Simulation summary

## a-Al2O3 functionalized with OH at 7.2 groups/nm², Al atom (in C2H6Al; bonded to 2 C, and to 2 O of the surface) of the adsorbed product of the step O-H* + AlMe3 → O-AlMe2* + CH4, at a coverage of 0.90/nm²
PBEsol ΔSCF on r2SCAN+rVV10 geometries results
remark: not checked against measurements; one small patch, and a learned potential made the glass; the surface is metastable, as it has a lower form; the product may have lower forms
core-level Al 2p3/2 binding-energy shift (relative to Al bonded to 3 C in gaseous AlMe3): -0.87 eV

## In-Ga-Zn oxide (amorphous, 5:1:3 metal atomic ratio), Zn atom (bonded to 4 O; 3.13 Å from the defect) at an O vacancy (charge +2; the missing O was bonded to 3 In and 1 Zn; nearest metals Zn at 2.1 Å, In at 2.5 Å, In at 2.6 Å, In at 2.8 Å and Zn at 3.1 Å)
r2SCAN meta-GGA results
remark: not checked against measurements; a learned potential made the glass; includes a lasting rearrangement of the glass; without the cell's charged background, about 0.2 eV higher per unit of positive charge; with the core hole its sign may differ
initial-state Zn 1s binding-energy shift (relative to its element's mean in the defect-free film): -0.30 eV
initial-state Zn 1s binding-energy shift (relative to the same atom without the defect): -0.17 eV